r2SCAN meta-GGA predicts that Li5RhZn2 [R-3m] has a bulk modulus of 39 GPa.
r2SCAN+rVV10 predicts that a neutral Cd vacancy in AgCd2GaTe2S2 [Fmm2] (Cd-rich) has a defect formation energy of 2.59 eV.
r2SCAN meta-GGA gives TbRu₂Ge₂ [I4/mmm] a shear modulus of 67 GPa and a Young's modulus of 175 GPa.
derived from HSE06, and from the study of self-trapping (r2SCAN, with the carrier's self-interaction removed), with any spin-orbit correction predicts that CaGeO3 wollastonite [P-1] has a computed band gap, with any spin-orbit shift, less the depth of the self-trapped hole's level of 3.39 eV.
HSE06 hybrid DFT gives cerium(IV) silicate [I4₁/amd] a net moment of 0.00 μB per atom.
HSE06 hybrid DFT gives RhCd₁₂As₂₃ [P1] a computed band gap of 0.87 eV.
r2SCAN meta-GGA gives PuAl3 [Pm-3m] a density of 7.00 g/cm³, an energy above competing phases of 20 meV/atom, a cohesive energy of 3.87 eV/atom and a states at Fermi level of 0.80 per eV per atom. In the lab, it shows a density of 6.862 g/cm³ (cubic, form stable above 1483 K, X-ray density).
r2SCAN, against HSE06's band edges predicts that Sc on Si's site in SiO2 [Ibam] has a defect's acceptor level, above the valence-band top of 2.45 eV and a defect's deepest level, from the nearer band edge of 2.45 eV.